We ran r2SCAN shifted to the HSE06 gap on tetragonal MgSO4 in I4_1/amd and found that its refractive index at 589 nm (E ⊥ c) is 1.64 and its nc(589 nm) is 1.69. In experiments on MgSO4 (orthorhombic), the refractive index is 1.56 (at 589 nm, 298 K). In experiments on MgSO4 (orthorhombic, Cmcm), the refractive index is 1.56 (at 589 nm, single value).
When CoSb2F8 in C2/m is calculated with r2SCAN+U+rVV10, the b-axis electron effective mass is 1.8 m_e, the electron effective mass along a direction 4° from [001] is 1.8 m_e and the effective electron mass at 4° to the a* axis is 7.8 m_e.
We ran r2SCAN on cubic Ru3ThC in Pm-3m and found that its ε2 at 3 eV excluding the intraband (Drude) term is 20 and its ε2 at 5 eV excluding the intraband (Drude) term is 19.
We ran r2SCAN on orthorhombic Co2Nb2TaZr in Fmm2 and found that its rigidity modulus is 47.2 GPa, its Young's modulus (Y) is 131 GPa, its Poisson ratio (ν) is 0.39, its density is 9.99 g/cm^3, its hydrostatic bulk modulus is 190 GPa and its universal elastic anisotropy (AU) is 0.90.
When rhombohedral CsBiS2O8 in R-3 is calculated with r2SCAN, the per-atom electron population of the occupied S(3p) states is 1.2, the barycentre of the filled part of the S 3p band referenced to the valence band edge Ev is -6.08 eV, the per-atom electron population of the occupied O(2p) states is 4.9 and the barycentre of the filled part of the O 2p band referenced to the valence band edge Ev is -2.90 eV.
When monoclinic Sc2CeRb3Te6 in C2/m is calculated with r2SCAN+rVV10, the cell volume per atom is 36 Å3/atom.
We ran r2SCAN on tetragonal Ga2Cu2Zr in I4/mmm and found that its calculated band gap Eg is 0.0 eV.
When monoclinic TiGaCsO4 in Cm is calculated with r2SCAN, the energy above the convex hull is 0.0 meV atom⁻¹, the E_coh per atom is 5.41 eV atom⁻¹ and the density is 3.95 g/cm^3.
We ran r2SCAN on cubic Zn3Zr3N in Fd-3m and found that its reflectance at 450 nm is 34 %, its reflectance at 550 nm is 48 %, its reflectance at 633 nm is 52 % and its reflectance at 650 nm is 53 %.
When cubic CdAu2Y in Fm-3m is calculated with r2SCAN, the formation energy is -0.7 eV atom⁻¹.
When V2CuGa in Pmmm is calculated with r2SCAN, the mean imaginary part of the interband dielectric function from 800 to 2500 nm is 22.
When monoclinic Cu2BaSe3 in P2_1/m is calculated with r2SCAN, the unscreened Drude plasma frequency ħω_p is 3.71 eV, the minimum unscreened ħω_p over polarizations is 0.54 eV, the ħω of the lowest plasmon is 13.32 eV, the solar absorptance αs (opaque) is 62 %, the visible transmittance T_vis at a film thickness of 10 nm is 64 % and the width of the hyperbolic frequency range is 0.70 eV.